Computed values

PBE+D3(BJ) run on Ca2N (space group R-3m), (11-20) surface, 5.4 Å film (remark: doubtful: it includes the strain energy of another functional's geometry) finished: surface energy = 1.1 J/m²